[MACE-MPA-0 (machine-learned potential)] (010)-oriented ZrGa2 surface in Cmmm, film thickness 13.0 Å: surface energy = 1.30 J/m²
[PET-OMat-S (machine-learned potential)] (110)-oriented AgPdAl2 surface in Fm-3m, film thickness 11.1 Å: surface energy = 0.73 J/m²
[PBE] (10-10)-oriented Nb2C surface in P-3m1, film thickness 8.1 Å: surface energy = 3.06 J/m²
[PW91] (110)-oriented CoFe3 surface in P4/mmm, film thickness 4.0 Å (remark: doubtful: it includes the strain energy of another functional's geometry): surface energy = 2.59 J/m²
[rVV10] (11-20)-oriented MgS2 surface in R-3m, film thickness 7.9 Å (remark: doubtful: it includes the strain energy of another functional's geometry): surface energy = 0.73 J/m²
[LDA] (100)-oriented theta-Al2O3 surface, film thickness 17.4 Å (remark: doubtful: it includes the strain energy of another functional's geometry): surface energy = 1.19 J/m²; vs experiment: Al2O3 (phase not stated): mean surface energy 0.905 J/m² (polycrystal)
[PBE] (001)-oriented Ti3Te4 surface in C2/m, film thickness 18.6 Å: surface energy = 0.91 J/m²
[LDA] (100)-oriented YNi2Ge2 surface in I4/mmm, film thickness 4.1 Å (remark: doubtful: it includes the strain energy of another functional's geometry): surface energy = 1.76 J/m²
[vdW-DF2] B2 NiMn in Pm-3m, (110) surface, 4.1 Å film (remark: doubtful: it includes the strain energy of another functional's geometry): surface energy = 1.58 J/m²
[r2SCAN] (110)-oriented ZrTi2N2O surface in I4mm, film thickness 8.7 Å: surface energy = 1.25 J/m²
[SevenNet-0 (machine-learned potential)] (11-20)-oriented NaNbO2 surface in P6_3/mmc, film thickness 4.5 Å: surface energy = 1.44 J/m²
[LDA] MgCd3O4 in Amm2, (010) surface, 8.6 Å film (remark: doubtful: it includes the strain energy of another functional's geometry): surface energy = 0.93 J/m²
[PW91] (100)-oriented ordered InTe0.5S0.5 surface in Pmn2_1, film thickness 4.2 Å (remark: doubtful: it includes the strain energy of another functional's geometry): surface energy = 0.03 J/m²
[PBEsol] WMoN2 in Imm2, (100) surface, 8.5 Å film: surface energy = 2.15 J/m²
[r2SCAN] (11-20)-oriented InBNP surface in P3m1, film thickness 6.8 Å: surface energy = 0.76 J/m²
[MACE-MPA-0 (machine-learned potential)] hexagonal NiSe in P63/mmc, (10-10) surface, 6.3 Å film: surface energy = 0.46 J/m²
[MACE-MPA-0 (machine-learned potential)] (10-10)-oriented PdNi surface in R-3m, film thickness 6.1 Å: surface energy = 1.64 J/m²
[r2SCAN+rVV10] KAlF4 in I-4m2, (100) surface, 14.6 Å film: surface energy = 0.30 J/m²
[PBEsol] (10-10)-oriented LaPd2Zn surface in P6_3/mmc, film thickness 7.6 Å: surface energy = 1.59 J/m²
[r2SCAN+rVV10] (11-20)-oriented InBP2 surface in R3m, film thickness 3.6 Å (remark: doubtful: it includes the strain energy of another functional's geometry): surface energy = 0.31 J/m²
[r2SCAN] (11-20)-oriented wurtzite HgSe surface in P6_3mc, film thickness 6.6 Å: surface energy = 0.17 J/m²
[PBEsol] (0001)-oriented corundum-type Ga2O3 surface, film thickness 4.5 Å: surface energy = 1.19 J/m²
[PET-OMAD-S (machine-learned potential)] (11-20)-oriented GeSnPCl surface in R3m, film thickness 7.8 Å: surface energy = 0.38 J/m²
[PBEsol] (11-20)-oriented ZrNbCN surface in R3m, film thickness 4.8 Å: surface energy = 3.11 J/m²
[MEAM (force field)] (110)-oriented Co3Pd surface in Pmmm, film thickness 8.3 Å: surface energy = 1.99 J/m²
[PBE] (110)-oriented ZrTaC2 surface in P4/mmm, film thickness 4.6 Å: surface energy = 1.64 J/m²
[PBEsol+SOC] (0001)-oriented t-Te surface, film thickness 10.0 Å (remark: doubtful: it includes the strain energy of another functional's geometry): surface energy = 0.38 J/m²
[PBEsol] GeS in R3m, (11-20) surface, 7.5 Å film (remark: doubtful: the cells may differ in a second way, such as a distortion that only some of them made, so their differences needn't come from the stated change): surface energy = 0.29 J/m²
[PET-OMat-S (machine-learned potential)] (001)-oriented Ta3Ge2Si4 surface in C222, film thickness 6.7 Å: surface energy = 2.09 J/m²
[r2SCAN+SOC] (11-20)-oriented Al2CTe surface in R3m, film thickness 7.2 Å (remark: doubtful: it includes the strain energy of another functional's geometry): surface energy = 0.50 J/m²
[LDA] (10-10)-oriented WZ InAs surface, film thickness 7.4 Å (remark: doubtful: it includes the strain energy of another functional's geometry): surface energy = 0.54 J/m²; vs experiment: InAs (F-43m): surface energy 0.43 J/m² (single crystal, (110) face, indentation)
[PET-OMat-S+D3(BJ) (machine-learned potential)] MgSiO3 in C2/m, (100) surface, 15.5 Å film: surface energy = 1.29 J/m²